Crystal, Case, Method, Remark, Lower limit of log10 of the uptake rate on bare Si over that on dried SiO2 (400 °C), Lower limit of log10 of the uptake rate on bare Si over that on dried SiO2 (500 °C), Lower limit of log10 of the uptake rate on bare Si over that on dried SiO2 (600 °C), Upper limit of log10 of the uptake rate on bare Si over that on dried SiO2 (400 °C), Upper limit of log10 of the uptake rate on bare Si over that on dried SiO2 (500 °C), Upper limit of log10 of the uptake rate on bare Si over that on dried SiO2 (600 °C)
"bare Si(100), with buckled dimers (p(2×2)) versus dried amorphous SiO2, with strained, exposed Si and 1.4 free OH per nm²", "initial uptake of PH3 with no inhibitor, under 10 Pa of precursor", transition-state theory on optB88-vdW//r²SCAN+rVV10 (no better than guessing on published processes), "r2SCAN+rVV10 missed its lab check on sticking probabilities; first steps on ideal surfaces, not a film's selectivity; one patch of a glass that a learned potential made; the limits are for a further step that takes 1 s or no time; the slab has a lower form; this approach missed its lab check on selectivity; uptake on bare Si may be too low", 3.8, 1.7, 0.1, 8.0, 8.9, 9.5